DFT results

fluorine-functionalized amorphous HfO2 at a coverage of 6.7 F/nm², reaction MoO2Cl2 → MoO2Cl* + Cl* (with one of the surface's O pulled off it and onto the Mo in the product's settled form), 1.19 nm² of surface per supercell
functional: r2SCAN+rVV10
remark: not checked against measurements; one patch of a glass that a learned potential made; the slab has a lower form
reaction energy with the products still adsorbed and the surface annealed, referenced to the separated reactants: -1.95 eV